DFT results

Formula; Symmetry; System; Functional; Remark; Result
substitutional F on the O site in amorphous In-Zn-O (In:Zn = 5:1); -; at an O site originally bonded to In at 2.04 Å, In at 2.06 Å, In at 2.08 Å, Fermi level at the conduction band minimum, against ½F2 and ½O2; HSE06 (relaxed in HSE06); "a learned potential made the glass; not checked against measurements; one site in one model; it settled at another place or with other bonds"; formation energy of the defect in the +1 charge state -1.94 eV
non-crystalline Nb2O5; -; reaction Nb-O + NH3 → Nb-NH2 + H-O of one molecule with one Nb-O bond, at one 2.05 Å bond picked as typical, with the attacked Nb bonded to 7 O, and the leaving O to 2 Nb at an angle of 110° to the bond, with the molecule beside it, before it reacts; r2SCAN+rVV10; "a learned potential made the glass; other bonds change too"; "internuclear distance r between the attacked niobium and the leaving oxygen 2.06 angstrom; separation between the Nb under attack and the incoming molecule's N 4.60 angstrom; distance between the N of the molecule and the transferred H 1.02 angstrom; d(O_leaving–H_transferred) 5.06 angstrom"
amorphous phase of In-Ga-Zn-O with 4:2:3 cation stoichiometry; -; "O atom (bonded to 2 In and 2 Zn; 3.47 Å from the defect) at an O vacancy (charge 0; the missing O was bonded to 2 In and 2 Zn; nearest metals Zn at 1.8 Å, In at 1.9 Å, Zn at 2.1 Å, In at 2.4 Å and Ga at 3.4 Å)"; HSE06 on r2SCAN geometries; "such values missed their lab check; a learned potential made the glass"; ¹⁷O quadrupole coupling constant (C_Q) 2.74 MHz
elementary step O3* → O2* + O* on the Ru(10-15) surface precovered by 2.4 Me-amd nm⁻²; -; 1.69 nm² cell, Me-amd: N,N'-dimethylacetamidinate; rev-vdW-DF2; "this method missed its lab check on clean surfaces' barriers; an adsorbed state may be short-lived; it may split as it lands; no saddle, as the path falls straight to the products; a reactant or product has no intact minimum"; ΔE from the separately adsorbed products to the top of the proposed path 3.03 eV
BiSbTe3; P2/m; As on Te's site, an ordered alloy, on the 2n site with 1 Sb + 2 Bi neighbours at a mean 3.04 Å; HSE06; this method missed its lab check; "highest thermodynamically stable charge state 0.00 e; minimum stable charge state -1 e"
the reaction Co(CO)3(NO)* → Co(CO)3* + NO* on Si-terminated CoSi2(111) precovered with 5.4 N per nm²; -; 1.12 nm² cell; optB88-vdW//rev-vdW-DF2; "the same calculation in rev-vdW-DF2 missed its lab check on clean surfaces' barriers; the layer has a lower arrangement that the search missed; the barrier may be too high, as the path starts above the reactants' lowest state; the saddle has no imaginary mode on a rigid slab; the surface itself rearranges; the layer rearranges into a higher form than its reference, and a lower one may exist; may include a further rebuilding of the surface; the layer is metastable; the clean surface's value is doubtful; it binds differently on the clean surface"; transition-state energy relative to that on the clean surface, both referenced to the gas phase -1.08 eV
GaN; -; W(Ga), charge +1, 2 unpaired electrons, no free-carrier scattering, averaged over directions; HSE06 (partly with r2SCAN force constants) + T-matrix and Boltzmann transport; "the same calculation in r2SCAN missed its lab check on dopants that give free carriers; the defect's scattering is probably a little low; leaves out scattering by the defect's spin or reorientation; from a small supercell, whose images affect the defect strongly"; "defect concentration nd that lowers κL by 10% at 300 K 3e+18 cm⁻³; defect concentration nd that lowers κL by 50% at 300 K 5.8e+19 cm⁻³"
gas-phase formation of Sn(CH3)Cl3 and CH4 from Sn(CH3)2Cl2 and HCl by protonolysis; -; -; ωB97X-D3(BJ); -; "298 K reaction entropy at 1 bar -13.0 J/(mol K); ΔZPVE from reactants to products 7.9 kJ/mol"
dmap adsorbed on Ni/Si-terminated NiSi(111) precovered with 10.4 O per nm²; -; 1.16 nm² cell, dmap: 1-dimethylamino-2-propoxide; rev-vdW-DF2; "the surface itself rearranges; the layer rearranges into a lower form than its reference; the layer has a lower arrangement that the search missed; the search may have missed a lower arrangement of the layer; may include a further rebuilding of the surface"; work function change upon adsorption, ΔΦ -1.13 eV
Rh; Fm-3m; randomly placed W atoms on Rh sites, 5.8 per 100 lattice sites, atoms at rest, averaged over directions; LDA + Kubo-Greenwood on PBEsol geometries; -; "electrical resistivity in the T → 0 limit 13.5 μΩ cm; residual resistivity per unit defect concentration 2.3 μΩ cm per % of sites"
α-cristobalite SiO2(101) with 4.9 single silanols per nm²; -; "band of the O-H stretch of weakly hydrogen-bonded OH bonded to Si (the higher in wavenumber of 2 such; 3 modes per cell) at the reacting site before the step Al-O-H* + HfCl4 → Al-O-HfCl3* + HCl (earlier: AlMe3 monomer binds at O-H and loses Me as CH4, then H2O replaces the grafted group's Me with OH, releasing CH4 (twice)), 1.6 nm² cell"; PBEsol; -; mean length of the bonds involved in the stretch 0.978 angstrom
otherwise hydrogen-covered germanium (001)-(2×1) surface; -; reaction CH3* + H* → CH4(g) (recombinative desorption) at facing atoms of two dimer rows (Ge-CH3 and Ge-H), 2.56 nm² cell; r2SCAN+rVV10; not checked against measurements; "energy change of reaction, final state = separated products 1.33 eV; surface reaction energy excluding product desorption 1.18 eV; desorption energy E_des (gaseous product) 0.15 eV"
α-SnO; P4/nmm; N(O)–V(O), charge -1, atom: N with 4 Sn at 2.15 to 2.20 Å and 3 O at 2.77 to 2.78 Å, part of the defect; r2SCAN; -; ground-state Bader charge of N -1.57 e
dissociation of adsorbed HCOOH into adsorbed CHOH and O on CH2CHCH2-precovered Mo(321) (2.7 CH2CHCH2 per nm²); -; 1.11 nm² cell; RPBE//rev-vdW-DF2; any barrier to entering the layer is left out; apparent activation energy relative to the gas-phase reactant -0.17 eV
a free-standing (101) film of 12 cation layers cut from polar orthorhombic (Pca21) HfO2; -; polar axis c, with 1 × (OH⁻ added on the positive face and H⁺ added on the negative face) per 36 Å² cell; LDA on r2SCAN+rVV10 geometries; "not checked against measurements; the bare film is only metastable"; E(products) − E(reactants) per pair of charges put on the faces when the bare slab takes up H2O -4.325 eV
excess boron atom in a-TaN; -; in one cell, at the highest saddle of the easiest endless path, with nearby atoms N 1.39, Ta 2.13, Ta 2.33, Ta 2.36 Å away, without zero-point energy; PBEsol on rescaled r2SCAN geometries; "not checked against measurements; the glass itself settled at a site, which makes this unsure; a most stable site has a host atom moved to another place, and a lower one may have been missed; for H in metallic glasses such barriers are mostly above the measured ones; a learned potential made the glass"; diffusion activation energy ED 2.91 eV